{"compound": "CoAsO₄", "space_group": "Imma", "system": "(110) slab, 4.0 Å film", "method": "DFT (PBEsol)", "surface energy γ [J/m2]": 0.86}
{"compound": "MgAuZn2", "space_group": "I4/mmm", "system": "(100) surface, 6.0 Å film", "method": "vdW-DF2", "remark": "doubtful: it includes the strain energy of another functional's geometry", "surface energy γ [J/m2]": 0.80}
{"compound": "TiNbCN", "space_group": "I4₁md", "system": "(110) slab, 9.2 Å film", "method": "BEEF-vdW", "remark": "doubtful: it includes the strain energy of another functional's geometry", "surface energy γ [J/m2]": 2.85}
{"compound": "CdSiN₂", "space_group": "Pna2₁", "system": "(010) slab, 13.3 Å film", "method": "r2SCAN+SOC", "remark": "doubtful: it includes the strain energy of another functional's geometry", "surface energy γ [J/m2]": 1.92}
{"compound": "KLaNb₂O₆", "space_group": "I4̄2m", "system": "(100) slab, 11.3 Å film", "method": "DFT (PBEsol)", "surface energy γ [J/m2]": 1.26}
{"compound": "CsO3", "space_group": "P21/c", "system": "(001) surface, 7.7 Å film", "method": "DFT (PBEsol)", "remark": "doubtful: the cells may differ in a second way, such as a distortion that only some of them made, so their differences needn't come from the stated change", "surface energy γ [J/m2]": 0.08}
{"compound": "V₄MoPt₅", "space_group": "P4/mmm", "system": "(110) slab, 3.8 Å film", "method": "r2SCAN meta-GGA", "surface energy γ [J/m2]": 2.59}
{"compound": "Pt₂Ni₅Ga₂", "space_group": "C2/m", "system": "(001) slab, 11.0 Å film", "method": "HSE12s", "remark": "doubtful: it includes the strain energy of another functional's geometry", "surface energy γ [J/m2]": 1.66}
{"compound": "Cs₂PdTe₂", "space_group": "Immm", "system": "(010) slab, 12.3 Å film", "method": "DFT-LDA", "remark": "doubtful: it includes the strain energy of another functional's geometry", "surface energy γ [J/m2]": 0.41}
{"compound": "InAlAsSb", "space_group": "Pmmn", "system": "(100) surface, 17.5 Å film", "method": "r2SCAN meta-GGA", "remark": "doubtful: it includes the strain energy of another functional's geometry", "surface energy γ [J/m2]": 0.30}
{"compound": "Ir₃Cu₂", "space_group": "R3̄m", "system": "(0001) slab, 10.7 Å film", "method": "r2SCAN meta-GGA", "surface energy γ [J/m2]": 2.37}
{"compound": "W₃RuIr₂", "space_group": "P4/mmm", "system": "(101) slab, 8.0 Å film", "method": "DFT (PBEsol)", "surface energy γ [J/m2]": 3.54}
{"compound": "ZrAuZn₂", "space_group": "F4̄3m", "system": "(110) slab, 11.4 Å film", "method": "PET-OMat-S (machine-learned potential)", "surface energy γ [J/m2]": 1.14}
{"compound": "Ba₃Mg₂", "space_group": "P4/mmm", "system": "(101) slab, 4.2 Å film", "method": "DFT (PBEsol)", "surface energy γ [J/m2]": 0.52}
{"compound": "Ti₂W₂C₃", "space_group": "C2/m", "system": "(110) slab, 8.7 Å film", "method": "MACE-MPA-0 (machine-learned potential)", "surface energy γ [J/m2]": 3.08}
{"compound": "HfZr₂N", "space_group": "Immm", "system": "(010) slab, 4.4 Å film", "method": "r2SCAN meta-GGA", "surface energy γ [J/m2]": 1.73}